DFT results

compound  system  theory  remark  result
amorphous InGaZnO4 (cooled at 3 K/ps)  O atom (bonded to 3 In and 1 Ga at 1.90 to 2.23 Å), defect-free, quenched sample 1  r2SCAN  such values missed their lab check; a learned potential made the glass; the sign means little, as η is near 1  ¹⁷O NMR quadrupolar coupling parameter C_Q -3.01 MHz; EFG asymmetry parameter η 0.96
a-SiO$_2$ surface at a coverage of 4.1 OH/nm²  band of the rock of CH3 bonded to C (mixed with the C-C stretch of CH3 bonded to C; rock of CH3 bonded to N; the lower in wavenumber of 2 such; 2 modes per cell) at the reacting site after the step O-H* + O-Hf(NEtMe)3* → (O)2Hf(NEtMe)2* + HNEtMe (earlier: Hf(NEtMe)4 binds at O-H and loses NEtMe as HNEtMe), computational cell 1.5 nm² in area  PBEsol  not checked against measurements; one small patch, and a learned potential made the glass; the product may have lower forms; rough, from few k-points  total in-plane IR intensity per cell (both components added) 64 km/mol